Relaxed structures from a DFT study of Ga on As's site at the Ga core of the Lomer edge dislocation in GaAs (F-43m)

They can include metastable forms and reference structures, such as a clean host or a free molecule. Learned potentials proposed many of the starting structures, and made any amorphous part.

The defect in the dipole's cell (As279Ga281, charge -2), relaxed in r2SCAN:
560
Lattice="19.9079 -20.1493 -2.0116 19.9108 20.1493 1.9971 0 0 16.0337" pbc="T T T"
Ga 19.973 -18.007 -0.016
As 22.055 -16.552 -0.006
As 18.102 -16.502 -0.01
Ga 24.437 -12.277 -0.011
Ga 20.448 -12.238 -0.009
Ga 16.545 -12.144 -0.008
Ga 12.631 -11.992 -0.006
As 26.513 -10.88 -0.011
As 18.529 -10.751 -0.008
As 22.458 -10.8 -0.008
As 10.612 -10.687 -0.004
As 14.632 -10.681 -0.007
Ga 8.626 -6.72 0.015
Ga 12.572 -6.667 -0.012
Ga 16.482 -6.561 -0.007
Ga 20.36 -6.468 -0.009
Ga 24.386 -6.459 -0.01
Ga 28.492 -6.38 -0.009
Ga 32.582 -6.379 -0.01
As 10.572 -5.36 0
As 14.481 -5.223 -0.006
As 18.337 -5.032 -0.009
As 22.311 -5.023 -0.01
As 26.364 -4.974 -0.011
As 34.708 -4.971 -0.019
As 30.537 -4.867 -0.016
Ga 9.349 -1.216 0.014
Ga 11.789 -1.246 -0.008
Ga 5.655 -0.801 0.014
Ga 15.644 -0.814 -0.004
Ga 1.618 -0.735 -0.01
Ga 19.672 -0.739 -0.007
Ga 23.721 -0.699 -0.007
Ga 37.364 -0.694 -0.02
Ga 27.785 -0.629 -0.014
Ga 33.287 -0.626 -0.016
As 6.702 -5.28 0.059
As 19.567 -19.4 1.994
Ga 18.311 -15.088 1.994
Ga 22.262 -15.128 1.995
As 20.337 -13.653 1.998
As 24.349 -13.724 1.996
As 16.479 -13.523 1.995
Ga 10.616 -9.352 2.005
Ga 18.525 -9.355 1.995
Ga 22.458 -9.353 1.995
Ga 26.506 -9.392 1.993
Ga 30.533 -9.391 1.994
Ga 14.616 -9.331 1.995
As 8.6 -8.049 2.019
As 12.608 -8.013 1.994
As 16.567 -7.93 1.997
As 20.464 -7.893 1.995
As 24.468 -7.921 1.994
As 28.51 -7.88 1.993
Ga 10.59 -4.027 2.008
Ga 14.368 -3.858 1.997
Ga 6.812 -3.838 2.023
Ga 18.148 -3.62 1.997
Ga 22.126 -3.592 1.994
Ga 26.231 -3.518 1.993
Ga 34.84 -3.515 1.987
Ga 30.536 -3.372 1.987
As 8.771 -2.507 2.011
As 12.415 -2.513 1.997
As 5.11 -2.179 2.023
As 16.093 -2.211 1.997
As 20.037 -2.146 1.995
As 24.056 -2.12 1.996
As 37.01 -2.115 1.985
As 28.223 -2.017 1.99
As 32.844 -2.016 1.988
Ga 13.036 1.918 2.002
Ga 8.236 1.964 2.026
Ga 4.073 2.118 2.007
Ga 17.167 2.099 1.997
Ga 21.185 2.142 1.998
Ga 25.107 2.207 1.995
Ga 35.959 2.209 1.989
Ga 28.796 2.661 1.993
Ga 32.267 2.662 1.986
As 10.64 3.146 2.016
As 6.262 3.488 2.011
As 14.984 3.467 1.998
As 19.09 3.577 1.999
As 23.052 3.644 1.996
As 26.77 3.917 1.995
As 34.292 3.919 1.989
As 30.531 4.26 1.992
Ga 8.608 7.731 2.002
Ga 12.64 7.733 2.001
Ga 16.709 7.861 1.999
Ga 20.69 7.897 1.997
Ga 24.591 7.991 1.997
Ga 28.509 8.152 1.994
As 10.623 9.252 2.001
As 14.641 9.267 2.001
As 18.684 9.337 1.998
As 22.607 9.382 1.998
As 26.501 9.452 1.996
Ga 24.607 13.538 2.024
Ga 16.778 13.695 1.996
Ga 20.784 13.665 2.002
As 18.852 15.131 1.991
As 22.794 15.102 1.997
Ga 19.959 -17.998 4
As 22.048 -16.552 3.998
As 18.089 -16.497 4.002
Ga 24.434 -12.272 3.999
Ga 20.446 -12.232 4.001
Ga 16.545 -12.145 4
Ga 12.635 -11.994 4.005
As 26.512 -10.879 3.998
As 22.457 -10.796 4
As 10.617 -10.691 4.009
As 14.634 -10.68 4
As 18.526 -10.747 4.001
Ga 8.623 -6.682 4.008
Ga 12.588 -6.675 4.003
Ga 16.489 -6.56 4.001
Ga 20.366 -6.47 4
Ga 24.387 -6.461 3.998
Ga 28.487 -6.382 3.996
Ga 32.579 -6.383 3.995
As 10.602 -5.366 4.007
As 6.719 -5.232 4.007
As 14.491 -5.222 4.001
As 18.347 -5.034 4.001
As 22.317 -5.024 3.999
As 26.366 -4.975 4
As 34.696 -4.973 3.993
As 30.533 -4.865 3.996
Ga 9.385 -1.223 4.011
Ga 11.819 -1.233 4.006
Ga 5.549 -0.82 4.021
Ga 15.665 -0.819 4.003
Ga 1.554 -0.737 4.005
Ga 19.684 -0.741 4
Ga 23.73 -0.702 4.001
Ga 37.335 -0.697 3.991
Ga 27.801 -0.633 3.996
Ga 33.263 -0.63 3.995
As 13.47 0.532 4.004
As 7.749 0.551 4.004
As 3.686 0.712 4.011
As 17.544 0.694 4
As 21.581 0.741 4.001
As 25.612 0.825 3.997
As 35.452 0.83 3.993
As 29.286 1.326 3.998
As 31.777 1.327 3.993
Ga 10.633 4.664 4.015
Ga 6.41 4.93 4.009
Ga 14.827 4.913 4.003
Ga 18.879 5.001 4.003
Ga 22.835 5.052 4.001
Ga 26.68 5.288 3.999
Ga 34.378 5.292 3.993
Ga 30.53 5.559 3.996
As 8.59 6.231 4.009
As 12.661 6.233 4.009
As 16.795 6.407 4.004
As 20.802 6.476 4.001
As 24.663 6.615 4.001
As 28.518 6.82 3.998
As 32.538 6.825 3.996
Ga 14.65 10.758 4.005
Ga 18.681 10.782 4.004
Ga 22.598 10.765 4.01
Ga 26.508 10.785 4.008
As 16.684 12.229 4
As 20.671 12.238 4.005
As 24.557 12.178 4.023
As 12.647 12.269 4.005
Ga 22.995 16.525 4.001
Ga 19.033 16.561 3.998
As 21.114 18.011 3.994
As 19.568 -19.4 6.006
Ga 18.311 -15.087 6.008
Ga 22.262 -15.129 6.002
As 20.337 -13.653 6.004
As 24.348 -13.725 6
As 16.479 -13.521 6.007
Ga 18.527 -9.354 6.006
Ga 22.46 -9.354 6.006
Ga 26.507 -9.39 6.002
Ga 30.533 -9.391 6.002
Ga 10.613 -9.342 6.008
Ga 14.622 -9.336 6.007
As 8.601 -8.03 6.009
As 12.617 -8.019 6.007
As 16.57 -7.929 6.007
As 20.467 -7.893 6.005
As 24.469 -7.92 6.004
As 28.512 -7.876 6.002
Ga 10.602 -4.026 6.008
Ga 6.831 -3.863 6.009
Ga 14.377 -3.861 6.007
Ga 18.154 -3.621 6.006
Ga 22.129 -3.593 6.004
Ga 26.231 -3.517 6.005
Ga 34.834 -3.515 5.999
Ga 30.534 -3.367 6.002
As 8.779 -2.51 6.008
As 12.429 -2.513 6.008
As 5.114 -2.212 6.01
As 16.101 -2.212 6.007
As 20.042 -2.146 6.005
As 24.058 -2.12 6.006
As 37.002 -2.116 5.997
As 28.222 -2.018 6.002
As 32.841 -2.016 6.001
Ga 8.184 1.92 6.009
Ga 13.036 1.919 6.007
Ga 4.059 2.114 6.012
Ga 17.17 2.098 6.005
Ga 21.188 2.139 6.006
Ga 25.113 2.201 6.003
Ga 35.949 2.206 5.999
Ga 28.796 2.661 6.004
Ga 32.266 2.663 5.998
As 10.62 3.124 6.008
As 6.247 3.485 6.01
As 14.986 3.467 6.007
As 19.092 3.576 6.007
As 23.057 3.639 6.003
As 26.771 3.916 6.003
As 34.289 3.921 5.998
As 30.531 4.26 6
Ga 8.608 7.735 6.01
Ga 12.644 7.739 6.009
Ga 16.708 7.858 6.01
Ga 20.687 7.893 6.008
Ga 24.592 7.987 6.008
Ga 28.513 8.149 6.005
As 10.624 9.254 6.01
As 14.644 9.269 6.01
As 18.682 9.334 6.007
As 22.605 9.374 6.012
As 26.503 9.444 6.011
Ga 24.635 13.576 6.008
Ga 16.766 13.689 6.006
Ga 20.772 13.669 6.006
As 18.831 15.126 6.004
As 22.784 15.107 6.004
Ga 19.974 -18.007 8.016
As 22.057 -16.554 8.003
As 18.103 -16.502 8.013
Ga 24.436 -12.278 8.006
Ga 20.448 -12.237 8.011
Ga 16.545 -12.142 8.012
Ga 12.635 -11.994 8.01
As 26.512 -10.882 8.004
As 22.458 -10.799 8.01
As 10.617 -10.691 8.008
As 14.633 -10.678 8.014
As 18.53 -10.75 8.011
Ga 8.623 -6.683 8.009
Ga 12.588 -6.675 8.011
Ga 16.489 -6.56 8.012
Ga 20.366 -6.47 8.01
Ga 24.387 -6.461 8.009
Ga 28.487 -6.382 8.009
Ga 32.58 -6.382 8.008
As 10.602 -5.366 8.01
As 6.719 -5.232 8.01
As 14.491 -5.221 8.014
As 18.347 -5.034 8.011
As 22.317 -5.024 8.009
As 26.366 -4.975 8.01
As 34.697 -4.973 8.004
As 30.533 -4.866 8.008
Ga 9.385 -1.223 8.007
Ga 11.819 -1.233 8.011
Ga 5.549 -0.82 7.999
Ga 15.665 -0.818 8.01
Ga 1.554 -0.738 8.019
Ga 19.684 -0.741 8.009
Ga 23.73 -0.701 8.011
Ga 37.335 -0.697 8.003
Ga 27.802 -0.633 8.008
Ga 33.263 -0.63 8.007
As 13.47 0.532 8.01
As 7.75 0.551 8.015
As 3.687 0.712 8.014
As 17.544 0.695 8.01
As 21.581 0.741 8.011
As 25.612 0.825 8.009
As 35.452 0.831 8.006
As 29.286 1.327 8.009
As 31.777 1.328 8.004
Ga 10.632 4.663 8.002
Ga 6.409 4.929 8.012
Ga 14.826 4.911 8.011
Ga 18.877 4.996 8.012
Ga 22.834 5.048 8.008
Ga 26.681 5.284 8.009
Ga 34.381 5.29 8.005
Ga 30.533 5.555 8.006
As 8.59 6.229 8.01
As 12.661 6.232 8.008
As 16.795 6.402 8.013
As 20.8 6.47 8.008
As 24.663 6.609 8.009
As 28.521 6.814 8.006
As 32.541 6.821 8.005
Ga 14.648 10.758 8.014
Ga 18.681 10.782 8.01
Ga 22.605 10.778 8.009
Ga 26.51 10.8 8.007
As 16.681 12.227 8.012
As 20.669 12.243 8.01
As 24.561 12.202 8.007
As 12.643 12.273 8.014
Ga 22.98 16.521 8.009
Ga 19.02 16.557 8.011
As 21.101 18.008 8.01
As 19.604 -19.418 10.021
Ga 18.312 -15.086 10.015
Ga 22.269 -15.139 10.012
As 20.344 -13.659 10.015
As 24.353 -13.731 10.01
As 16.48 -13.522 10.015
Ga 10.617 -9.353 10.011
Ga 18.526 -9.356 10.015
Ga 22.46 -9.355 10.014
Ga 26.507 -9.394 10.009
Ga 14.616 -9.33 10.019
As 8.601 -8.05 9.998
As 12.608 -8.012 10.021
As 16.568 -7.931 10.016
As 20.465 -7.894 10.015
As 24.469 -7.922 10.013
As 28.51 -7.881 10.01
Ga 10.59 -4.027 10.008
Ga 14.368 -3.857 10.018
Ga 6.813 -3.838 9.993
Ga 18.148 -3.62 10.015
Ga 22.127 -3.592 10.014
Ga 26.232 -3.518 10.016
Ga 34.84 -3.514 10.011
Ga 30.537 -3.371 10.016
As 8.771 -2.507 10.007
As 12.415 -2.513 10.02
As 5.111 -2.18 9.997
As 16.093 -2.21 10.016
As 20.037 -2.146 10.015
As 24.057 -2.12 10.016
As 37.01 -2.115 10.009
As 28.223 -2.017 10.014
As 32.844 -2.015 10.014
Ga 13.036 1.917 10.013
Ga 8.238 1.964 9.993
Ga 4.074 2.116 10.018
Ga 17.166 2.098 10.014
Ga 21.185 2.14 10.016
Ga 25.107 2.205 10.011
Ga 35.96 2.209 10.011
Ga 28.797 2.661 10.015
Ga 32.268 2.661 10.011
As 10.64 3.146 10.002
As 6.262 3.487 10.01
As 14.983 3.466 10.018
As 19.09 3.575 10.018
As 23.052 3.642 10.013
As 26.771 3.915 10.013
As 34.293 3.919 10.01
As 30.532 4.259 10.012
Ga 8.608 7.73 10.016
Ga 12.64 7.732 10.015
Ga 16.708 7.859 10.015
Ga 20.688 7.892 10.01
Ga 24.591 7.987 10.01
Ga 28.513 8.149 10.008
As 10.623 9.251 10.017
As 14.641 9.266 10.016
As 18.682 9.334 10.013
As 22.604 9.375 10.006
As 26.503 9.444 10.004
Ga 24.635 13.576 10.007
Ga 16.766 13.689 10.017
Ga 20.772 13.669 10.014
As 18.831 15.126 10.018
As 22.784 15.107 10.013
Ga 19.976 -18 12.016
As 22.069 -16.566 12.015
As 18.102 -16.5 12.018
Ga 24.438 -12.28 12.015
Ga 20.45 -12.238 12.018
Ga 16.546 -12.143 12.018
Ga 12.631 -11.991 12.021
As 26.514 -10.882 12.014
As 18.53 -10.751 12.018
As 22.46 -10.801 12.017
As 10.613 -10.687 12.02
As 14.633 -10.68 12.02
Ga 8.628 -6.722 12.003
Ga 12.572 -6.666 12.027
Ga 16.483 -6.561 12.02
Ga 20.36 -6.468 12.018
Ga 24.386 -6.46 12.016
Ga 28.493 -6.38 12.013
Ga 32.583 -6.379 12.012
As 10.572 -5.359 12.017
As 6.704 -5.283 11.957
As 14.481 -5.223 12.02
As 18.337 -5.032 12.02
As 22.312 -5.023 12.018
As 26.365 -4.975 12.021
As 34.708 -4.971 12.015
As 30.537 -4.866 12.019
Ga 9.349 -1.218 12.005
Ga 11.789 -1.247 12.025
Ga 5.659 -0.803 12.005
Ga 15.644 -0.815 12.017
Ga 1.618 -0.735 12.035
Ga 19.672 -0.74 12.018
Ga 23.722 -0.7 12.02
Ga 37.364 -0.694 12.014
Ga 27.786 -0.629 12.018
Ga 33.287 -0.626 12.018
As 13.441 0.526 12.023
As 7.789 0.616 11.981
As 3.737 0.702 12.008
As 17.529 0.693 12.019
As 21.572 0.74 12.02
As 25.602 0.83 12.015
As 35.475 0.829 12.013
As 29.286 1.322 12.017
As 31.78 1.321 12.013
Ga 10.628 4.658 12.018
Ga 6.415 4.92 12.021
Ga 14.826 4.913 12.02
Ga 18.878 5.001 12.02
Ga 22.835 5.053 12.017
Ga 26.68 5.288 12.016
Ga 34.379 5.293 12.013
Ga 30.531 5.559 12.015
As 8.59 6.228 12.021
As 12.658 6.229 12.02
As 16.794 6.407 12.021
As 20.802 6.477 12.017
As 24.663 6.615 12.016
As 28.519 6.82 12.014
As 32.539 6.825 12.014
Ga 10.625 10.757 12.021
Ga 14.649 10.756 12.021
Ga 18.681 10.782 12.016
Ga 22.598 10.765 12.008
Ga 26.508 10.785 12.007
As 16.684 12.228 12.022
As 20.671 12.239 12.015
As 24.557 12.178 11.992
As 12.646 12.268 12.022
Ga 22.995 16.525 12.016
Ga 19.033 16.561 12.023
As 21.114 18.011 12.025
As 19.604 -19.416 14.012
Ga 18.312 -15.087 14.021
Ga 22.269 -15.139 14.018
As 20.343 -13.66 14.021
As 24.353 -13.731 14.02
As 16.48 -13.522 14.022
Ga 18.526 -9.356 14.022
Ga 22.46 -9.355 14.021
Ga 26.508 -9.391 14.018
Ga 30.534 -9.391 14.019
Ga 10.607 -9.346 14.025
Ga 14.617 -9.333 14.023
As 8.592 -8.034 14.026
As 12.607 -8.017 14.024
As 16.567 -7.931 14.023
As 20.465 -7.894 14.021
As 24.469 -7.921 14.02
As 28.513 -7.877 14.019
Ga 6.818 -4.091 14.023
Ga 10.475 -4.036 14.025
Ga 14.32 -3.867 14.024
Ga 18.115 -3.617 14.023
Ga 22.107 -3.589 14.021
Ga 26.217 -3.509 14.021
Ga 34.884 -3.505 14.016
Ga 30.546 -3.338 14.019
As 8.611 -2.459 14.026
As 12.338 -2.545 14.026
As 16.046 -2.213 14.024
As 20.01 -2.147 14.022
As 24.038 -2.12 14.024
As 37.085 -2.123 14.014
Ga 5.356 -2.044 14.026
As 28.203 -2.01 14.019
As 32.885 -2.016 14.018
Ga 8.215 1.941 14.026
Ga 13.028 1.922 14.024
Ga 4.08 2.089 14.029
Ga 17.164 2.1 14.022
Ga 21.183 2.142 14.023
Ga 25.108 2.207 14.02
Ga 35.96 2.211 14.016
Ga 28.797 2.661 14.021
Ga 32.267 2.661 14.015
As 10.628 3.137 14.026
As 6.258 3.482 14.027
As 14.98 3.467 14.024
As 19.088 3.578 14.025
As 23.052 3.643 14.021
As 26.771 3.917 14.021
As 34.292 3.919 14.016
As 30.531 4.26 14.018
Ga 8.609 7.73 14.026
Ga 12.64 7.733 14.026
Ga 16.709 7.862 14.025
Ga 20.69 7.898 14.021
Ga 24.591 7.991 14.02
Ga 28.51 8.152 14.019
As 10.624 9.252 14.026
As 14.641 9.267 14.026
As 18.684 9.338 14.022
As 22.607 9.382 14.02
As 26.501 9.452 14.018
Ga 24.607 13.538 13.99
Ga 16.779 13.695 14.027
Ga 20.785 13.666 14.018
As 18.852 15.131 14.03
As 22.795 15.103 14.021
As 13.441 0.527 16.026
As 17.529 0.694 16.026
As 21.572 0.741 16.027
As 25.602 0.831 16.026
As 35.475 0.829 16.02
As 29.286 1.323 16.024
As 31.78 1.322 16.018
Ga 10.628 4.658 16.034
Ga 6.414 4.92 16.033
Ga 14.826 4.913 16.028
Ga 18.878 5.002 16.029
Ga 22.835 5.054 16.025
Ga 26.679 5.288 16.025
Ga 34.379 5.292 16.019
Ga 30.53 5.559 16.022
As 8.59 6.227 16.032
As 12.658 6.229 16.031
As 16.794 6.407 16.029
As 20.802 6.477 16.026
As 24.663 6.617 16.025
As 28.518 6.82 16.023
As 32.539 6.824 16.021
Ga 14.649 10.759 16.03
Ga 18.685 10.785 16.027
Ga 22.606 10.775 16.026
Ga 26.501 10.795 16.024
As 16.685 12.228 16.028
As 20.674 12.244 16.026
As 24.558 12.203 16.024
As 12.645 12.273 16.03
Ga 23.283 16.47 16.027
Ga 19.14 16.574 16.028
As 21.32 17.967 16.027
As 7.787 0.617 16.072
As 3.736 0.705 16.052
